Computed values

PET-OMAD-S (machine-learned potential) gives hexagonal SrLa2Cu6 [P6/mmm] (remark: doubtful: it relaxed to a cell whose proportions differ from the given one's by over 8%; without LO-TO splitting) a top zone-centre optical mode of 179 cm⁻¹. DFT (PBEsol) predicts that Hf4SbAs2P [P-6m2] (remark: without LO-TO splitting) has a top zone-centre optical mode of 312 cm⁻¹. Stillinger-Weber (force field) gives trigonal ordered Cd0.25Zn0.75S0.5Te0.5 [P3m1] (remark: without LO-TO splitting) a top zone-centre optical mode of 421 cm⁻¹. MACE-MPA-0+D3(BJ) (machine-learned potential) predicts that rhombohedral CaMgSbI [R-3m] (remark: without LO-TO splitting) has a top zone-centre optical mode of 254 cm⁻¹. PET-MAD-S 1.6 (machine-learned potential) gives monoclinic YAgSSe [P21] (remark: without LO-TO splitting) a top zone-centre optical mode of 288 cm⁻¹. DFT (PBEsol) predicts that RuRh3 [I4/mmm] (remark: without LO-TO splitting) has a top zone-centre optical mode of 223 cm⁻¹. DFT (PBEsol) predicts that orthorhombic TiCoGe [Pnma] (remark: without LO-TO splitting) has a top zone-centre optical mode of 327 cm⁻¹. SevenNet-l3i5+D3(BJ) (machine-learned potential) predicts that HfZrSnS6 [R3] (remark: without LO-TO splitting) has a top zone-centre optical mode of 326 cm⁻¹. MACE-MPA-0 (machine-learned potential) gives InAu2Sb [Pmmn] (remark: without LO-TO splitting) a top zone-centre optical mode of 157 cm⁻¹. EAM (force field) gives FeCo2Pt3Ni2 [P4mm] (remark: doubtful: it relaxed to a cell whose proportions differ from the given one's by over 8%; without LO-TO splitting) a top zone-centre optical mode of 308 cm⁻¹. DFT (PBEsol) predicts that tetragonal Sc2In3 [P4/m] (remark: without LO-TO splitting) has a top zone-centre optical mode of 212 cm⁻¹. PET-OMat-S (machine-learned potential) predicts that Ag3ZnIn8 [Pm-3m] (remark: without LO-TO splitting) has a top zone-centre optical mode of 142 cm⁻¹.